DFT results

An O atom (bonded to 2 In and 1 Zn; 2.47 Å from the defect) at an O vacancy holding two H (charge +2; as one H on metal and a hydroxyl; the missing O was bonded to 3 In; nearest metals In at 2.0 Å, In at 2.3 Å, In at 2.6 Å, In at 2.9 Å and In at 3.3 Å) in In-Ga-Zn oxide (amorphous, 5:1:6 metal atomic ratio) was studied in LAK on r2SCAN geometries (remark: such values missed their lab check; a learned potential made the glass), where its C_Q(¹⁷O) equals -4.73 MHz.
Within r2SCAN with semicore states, an O atom (bonded to 2 In and 1 Zn at 2.03 to 2.13 Å) in underdense amorphous InGaZnO4 of density 4.75 g/cm³ (quenched structure 5, no defects) (remark: such values missed their lab check; a learned potential made the glass) is found to have a C_Q(¹⁷O) of 3.98 MHz.
Within r2SCAN, an O atom (bonded to 1 In, 1 Ga and 2 Zn; 3.20 Å from the defect) at an O vacancy holding one H (charge +1; as H on metal; the missing O was bonded to 1 In, 1 Ga and 2 Zn; nearest metals In at 2.0 Å, Zn at 2.3 Å, Zn at 2.4 Å, Ga at 2.7 Å and Zn at 3.5 Å) in In-Ga-Zn oxide (amorphous, 1:1:2 metal atomic ratio) (remark: such values missed their lab check; a learned potential made the glass; includes a lasting rearrangement of the glass) is found to have a C_Q(¹⁷O) of 3.10 MHz and a quadrupolar asymmetry of 0.69.
Within r2SCAN, an O atom (bonded to 3 Ga; 3.20 Å from the defect) at interstitial H (charge -1; as a hydroxyl; nearest metals Ga at 2.4 Å, Ga at 2.5 Å, Ga at 2.5 Å, Ga at 2.6 Å and Ga at 2.9 Å) in amorphous form of Ga2O3 (remark: such values missed their lab check; a learned potential made the glass; metals trap two of the electrons, and in HSE06 such forms are almost never as stable as charge +1) is found to have a C_Q(¹⁷O) of 6.95 MHz and a quadrupolar asymmetry of 0.20.
Within r2SCAN, an O atom (bonded to 1 In and 3 Zn; 3.91 Å from the defect) at an O vacancy (charge +2; the missing O was bonded to 1 In and 3 Zn; nearest metals Zn at 2.0 Å, Zn at 2.3 Å, In at 2.6 Å, Zn at 2.7 Å and Zn at 3.3 Å) in indium zinc oxide (amorphous, 1 In per 3 Zn) (remark: such values missed their lab check; a learned potential made the glass) is found to have a C_Q(¹⁷O) of 0.83 MHz and a quadrupolar asymmetry of 0.70.
An O atom (bonded to 1 Ga and 2 Zn; 3.41 Å from the defect) at interstitial H (charge -1; as H on metal; nearest metals Zn at 1.7 Å, Ga at 1.7 Å, Zn at 3.1 Å, Ga at 3.2 Å and Zn at 3.2 Å) in gallium zinc oxide (amorphous, 5 Ga per 1 Zn) was studied in HSE06 on r2SCAN geometries (remark: such values missed their lab check; a learned potential made the glass; usually not the lowest form at this charge; includes a lasting rearrangement of the glass), where its C_Q(¹⁷O) equals 4.90 MHz.
Within HSE06 on r2SCAN geometries, an O atom (bonded to 2 Ga and 1 Zn; to 2 Ga and 2 Zn without the defect; 3.58 Å from the defect) at interstitial H (charge -1; as a hydroxyl; nearest metals Ga at 2.4 Å, Zn at 2.4 Å, Zn at 2.7 Å, Zn at 3.1 Å and Zn at 3.2 Å) in gallium zinc oxide (amorphous, 1 Ga per 1 Zn) (remark: such values missed their lab check; a learned potential made the glass; metals trap two of the electrons, and in HSE06 such forms are almost never as stable as charge +1; includes a lasting rearrangement of the glass) is found to have a C_Q(¹⁷O) of 4.40 MHz.
An O atom (bonded to 4 In at 2.15 to 2.60 Å) in amorphous form of In2O3 (quenched structure 1, no defects) was studied in r2SCAN with semicore states (remark: such values missed their lab check; a learned potential made the glass), where its C_Q(¹⁷O) equals 3.40 MHz.
Within r2SCAN with semicore states, an O atom (bonded to 2 In, 1 Ga and 1 Zn at 1.89 to 2.64 Å) in In-Ga-Zn oxide (amorphous, 1:2:1 metal atomic ratio) (quenched structure 4, no defects) (remark: such values missed their lab check; a learned potential made the glass) is found to have a C_Q(¹⁷O) of 5.05 MHz.
Within HSE06 on r2SCAN geometries, an O atom (bonded to 2 In and 1 Ga; to 3 In and 1 Ga without the defect; 2.90 Å from the defect) at an O vacancy holding one H (charge +1; as H on metal; the missing O was bonded to 2 In, 1 Ga and 1 Zn; nearest metals Zn at 1.8 Å, In at 2.0 Å, In at 2.1 Å, Ga at 2.8 Å and Ga at 3.5 Å) in In-Ga-Zn oxide (amorphous, 3:1:2 metal atomic ratio) (remark: such values missed their lab check; a learned potential made the glass) is found to have a C_Q(¹⁷O) of 4.18 MHz.
An O atom (bonded to 1 In and 2 Ga; 3.29 Å from the defect) at interstitial H (charge -1; as H on metal; nearest metals Ga at 1.5 Å, In at 3.0 Å, In at 3.0 Å, Ga at 3.1 Å and Ga at 3.2 Å) in indium gallium oxide (amorphous, 1 In per 2 Ga) was studied in LAK on r2SCAN geometries (remark: such values missed their lab check; a learned potential made the glass; usually not the lowest form at this charge), where its C_Q(¹⁷O) equals 5.60 MHz.
Within LAK on r2SCAN geometries, an O atom (bonded to 2 In and 2 Ga; 3.46 Å from the defect) at interstitial H (charge -1; as a hydroxyl; nearest metals Zn at 2.2 Å, In at 2.5 Å, In at 2.6 Å, Ga at 2.7 Å and Zn at 2.7 Å) in In-Ga-Zn oxide (amorphous, 2:2:1 metal atomic ratio) (remark: such values missed their lab check; a learned potential made the glass; metals trap two of the electrons, and in HSE06 such forms are almost never as stable as charge +1; includes a lasting rearrangement of the glass) is found to have a C_Q(¹⁷O) of 2.86 MHz.
An O atom (of a hydroxyl; neighbours Zn at 2.03 Å (which has 5 O), Zn at 2.10 Å (4 O), In at 2.23 Å (5 O); H at 0.976 Å; 0.98 Å from the defect) at interstitial H (charge +1; as a hydroxyl; nearest metals Zn at 2.5 Å, Zn at 2.6 Å, In at 2.8 Å, Zn at 2.9 Å and Zn at 3.0 Å) in In-Ga-Zn oxide (amorphous, 2:1:2 metal atomic ratio) was studied in HSE06 on r2SCAN geometries (remark: such values missed their lab check; a learned potential made the glass), where its C_Q(¹⁷O) equals -6.11 MHz and its quadrupolar asymmetry equals 0.33.
An O atom (bonded to 3 Ga at 1.82 to 2.03 Å) in In-Ga-Zn oxide (amorphous, 1:3:2 metal atomic ratio) (quenched structure 7, no defects) was studied in r2SCAN (remark: such values missed their lab check; a learned potential made the glass), where its C_Q(¹⁷O) equals 5.50 MHz and its quadrupolar asymmetry equals 0.46.
An O atom (bonded to 3 In and 1 Ga; 3.15 Å from the defect) at an O vacancy (charge +2; the missing O was bonded to 2 In and 1 Ga; nearest metals Ga at 1.9 Å, In at 2.2 Å, In at 2.2 Å, In at 3.4 Å and In at 3.8 Å) in amorphous In-Ga-Zn oxide (In:Ga:Zn = 3:1:1) was studied in r2SCAN (remark: such values missed their lab check; a learned potential made the glass; includes a lasting rearrangement of the glass), where its C_Q(¹⁷O) equals -3.73 MHz and its quadrupolar asymmetry equals 0.57.
An O atom (bonded to 3 In and 1 Zn; to 2 In and 1 Zn without the defect; 3.51 Å from the defect) at interstitial H (charge -1; as H on metal; nearest metals In at 1.9 Å, In at 2.3 Å, Zn at 2.6 Å, Zn at 2.9 Å and In at 3.2 Å) in indium zinc oxide (amorphous, 5 In per 1 Zn) was studied in HSE06 on r2SCAN geometries (remark: such values missed their lab check; a learned potential made the glass; usually not the lowest form at this charge), where its C_Q(¹⁷O) equals -1.88 MHz.
An O atom (bonded to 3 In at 2.09 to 2.12 Å) in amorphous In-Ga-Zn oxide (In:Ga:Zn = 4:2:3) (defect-free, quenched sample 1) was studied in r2SCAN (remark: such values missed their lab check; a learned potential made the glass; the sign means little, as η is near 1), where its C_Q(¹⁷O) equals -4.11 MHz and its quadrupolar asymmetry equals 0.96.
Within LAK on r2SCAN geometries, an O atom (bonded to 3 In and 1 Ga; 3.26 Å from the defect) at interstitial H (charge +1; as a hydroxyl; nearest metals In at 2.7 Å, In at 2.7 Å, In at 2.8 Å, In at 2.8 Å and In at 2.9 Å) in In-Ga-Zn oxide (amorphous, 10:1:1 metal atomic ratio) (remark: such values missed their lab check; a learned potential made the glass; the sign means little, as η is near 1) is found to have a C_Q(¹⁷O) of 2.04 MHz.
Within r2SCAN, an O atom (bonded to 2 In and 1 Ga; 2.89 Å from the defect) at interstitial H (charge -1; as H on metal; nearest metals In at 1.7 Å, In at 2.0 Å, Ga at 3.2 Å, Ga at 3.5 Å and In at 3.5 Å) in indium gallium oxide (amorphous, 1 In per 1 Ga) (remark: such values missed their lab check; a learned potential made the glass; usually not the lowest form at this charge; includes a lasting rearrangement of the glass) is found to have a C_Q(¹⁷O) of 3.14 MHz and a quadrupolar asymmetry of 0.10.
Within LAK on r2SCAN geometries, an O atom (bonded to 2 In and 1 Ga; 2.92 Å from the defect) at an O vacancy holding one H (charge -1; as H on metal; the missing O was bonded to 3 In and 1 Ga; nearest metals Ga at 1.3 Å, In at 1.7 Å, In at 2.6 Å, In at 2.6 Å and In at 3.7 Å) in indium gallium oxide (amorphous, 3 In per 1 Ga) (remark: such values missed their lab check; a learned potential made the glass; metals trap two of the electrons, and in HSE06 such forms are almost never as stable as charge +1) is found to have a C_Q(¹⁷O) of 4.05 MHz.
An O atom (bonded to 2 In and 1 Ga; 1.66 Å from the defect) at interstitial H (charge +1; as a hydroxyl; nearest metals In at 2.7 Å, Ga at 2.7 Å, In at 2.7 Å, In at 2.8 Å and In at 2.9 Å) in In-Ga-Zn oxide (amorphous, 4:1:1 metal atomic ratio) was studied in HSE06 on r2SCAN geometries (remark: such values missed their lab check; a learned potential made the glass), where its C_Q(¹⁷O) equals 3.06 MHz.
Within LAK on r2SCAN geometries, an O atom (bonded to 2 In and 1 Ga; 3.56 Å from the defect) at an O vacancy (charge +2; the missing O was bonded to 2 In and 1 Ga; nearest metals Ga at 2.2 Å, In at 2.5 Å, In at 2.6 Å, Ga at 3.1 Å and In at 3.4 Å) in amorphous In-Ga-Zn oxide (In:Ga:Zn = 1:4:1) (remark: such values missed their lab check; a learned potential made the glass) is found to have a C_Q(¹⁷O) of 4.46 MHz.
An O atom (bonded to 3 In and 1 Ga at 1.97 to 2.40 Å) in amorphous In-Ga-Zn oxide (In:Ga:Zn = 5:1:3) (defect-free, quenched sample 4) was studied in r2SCAN with semicore states (remark: such values missed their lab check; a learned potential made the glass), where its C_Q(¹⁷O) equals -2.52 MHz.
An O atom (bonded to 4 Zn; 3.01 Å from the defect) at an O vacancy (charge +2; the missing O was bonded to 4 Zn; nearest metals Zn at 2.1 Å, Zn at 2.4 Å, Zn at 2.5 Å, Zn at 2.9 Å and Ga at 3.0 Å) in gallium zinc oxide (amorphous, 1 Ga per 2 Zn) was studied in HSE06 on r2SCAN geometries (remark: such values missed their lab check; a learned potential made the glass; includes a lasting rearrangement of the glass), where its C_Q(¹⁷O) equals 3.13 MHz.
An O atom (bonded to 1 In, 1 Ga and 2 Zn; 2.80 Å from the defect) at an O vacancy holding one H (charge -1; as H on metal; the missing O was bonded to 2 In and 1 Ga; nearest metals In at 1.9 Å, Ga at 2.1 Å, In at 2.3 Å, Zn at 2.7 Å and Zn at 3.2 Å) in In-Ga-Zn oxide (amorphous, 2:1:1 metal atomic ratio) was studied in HSE06 on r2SCAN geometries (remark: such values missed their lab check; a learned potential made the glass; it may ionize in a larger cell; metals trap two of the electrons, and in HSE06 such forms are almost never as stable as charge +1; the sign means little, as η is near 1), where its C_Q(¹⁷O) equals -1.12 MHz.
Within r2SCAN, an O atom (bonded to 3 Zn; 3.53 Å from the defect) at an O vacancy (charge 0; the missing O was bonded to 3 In and 1 Zn; nearest metals In at 1.2 Å, Zn at 2.1 Å, In at 2.3 Å, In at 3.1 Å and In at 3.2 Å) in amorphous In-Zn oxide (In:Zn = 1:2) (remark: such values missed their lab check; a learned potential made the glass; the structure isn't a minimum in HSE06) is found to have a C_Q(¹⁷O) of 4.98 MHz and a quadrupolar asymmetry of 0.28.
An O atom (bonded to 1 Ga and 2 Zn; 3.91 Å from the defect) at interstitial H (charge -1; as a hydroxyl; nearest metals Zn at 2.3 Å, Zn at 2.4 Å, Ga at 2.5 Å, Zn at 2.5 Å and Zn at 2.6 Å) in gallium zinc oxide (amorphous, 1 Ga per 5 Zn) was studied in HSE06 on r2SCAN geometries (remark: such values missed their lab check; a learned potential made the glass; it may ionize in a larger cell; metals trap two of the electrons, and in HSE06 such forms are almost never as stable as charge +1; includes a lasting rearrangement of the glass), where its C_Q(¹⁷O) equals 5.24 MHz.
An O atom (bonded to 4 Zn; 2.89 Å from the defect) at an O vacancy (charge +2; the missing O was bonded to 2 In and 2 Zn; nearest metals In at 1.8 Å, Zn at 2.2 Å, Zn at 2.5 Å, In at 2.9 Å and Zn at 3.2 Å) in indium zinc oxide (amorphous, 1 In per 5 Zn) was studied in r2SCAN (remark: such values missed their lab check; a learned potential made the glass), where its C_Q(¹⁷O) equals -2.07 MHz and its quadrupolar asymmetry equals 0.70.
Within LAK on r2SCAN geometries, an O atom (bonded to 2 In and 2 Zn; 3.02 Å from the defect) at an O vacancy holding two H (charge 0; as two H on metals; the missing O was bonded to 2 In, 1 Ga and 1 Zn; nearest metals Zn at 1.9 Å, Ga at 2.1 Å, In at 2.5 Å, In at 3.1 Å and In at 3.6 Å) in In-Ga-Zn oxide (amorphous, 3:2:1 metal atomic ratio) (remark: such values missed their lab check; a learned potential made the glass) is found to have a C_Q(¹⁷O) of 1.50 MHz.
Within r2SCAN, an O atom (bonded to 3 In and 1 Zn; 2.62 Å from the defect) at interstitial H (charge -1; as H on metal; nearest metals Zn at 1.7 Å, In at 1.8 Å, Zn at 2.5 Å, In at 2.8 Å and Zn at 3.3 Å) in indium zinc oxide (amorphous, 1 In per 1 Zn) (remark: such values missed their lab check; a learned potential made the glass; usually not the lowest form at this charge) is found to have a C_Q(¹⁷O) of 1.33 MHz and a quadrupolar asymmetry of 0.23.